Simulation summary

hexagonal GaN, As–Be complex (As_N–Be_i), charge +2, atom: Be with 3 N at 1.71 Å and 6 Ga at 2.27 to 2.59 Å, part of the defect / PBEsol ΔSCF on r2SCAN geometries (remark: such values missed their lab check, which had only other elements) / core-level Be 1s binding-energy shift (relative to Be on Ga's site at charge -1): 2.86 eV
cubic BAs [F-43m], Be on B's site next to interstitial H, charge 0, atom: Be with 1 H at 1.40 Å and 4 As at 2.10 to 2.44 Å, part of the defect / HSE06 ΔSCF on r2SCAN geometries (remark: such values missed their lab check, which had only other elements; one k-point can split like atoms by about 0.3 eV) / core-level Be 1s binding-energy shift (relative to Be on B's site at charge -1): 1.26 eV
wurtzite AlN [P63mc, #186], Be–Ga complex (Be_Al–Ga_Al), charge -1, atom: Be with 4 N at 1.82 to 1.84 Å, part of the defect / PBEsol ΔSCF on r2SCAN geometries (remark: such values missed their lab check, which had only other elements) / core-level Be 1s binding-energy shift (relative to Be on Al's site at charge -1): -0.03 eV
zinc-blende GaAs, Be–Sn complex (Be_Ga–Sn_Ga), charge 0, atom: Be with 4 As at 2.29 to 2.30 Å, part of the defect / PBEsol ΔSCF on r2SCAN geometries (remark: such values missed their lab check, which had only other elements; one k-point can split like atoms by about 0.3 eV; less sure, as charge may have moved towards the hole) / core-level Be 1s binding-energy shift (relative to Be on Ga's site at charge -1): 0.24 eV
C [Fd-3m], Be on C's site next to Be on C's site, charge -2, atom: Be with 3 C at 1.60 Å and 1 Be at 2.00 Å, part of the defect / PBEsol ΔSCF on r2SCAN geometries (remark: such values missed their lab check, which had only other elements; one k-point can split like atoms by about 0.3 eV) / core-level Be 1s binding-energy shift (relative to Be on C's site at charge -2): 2.06 eV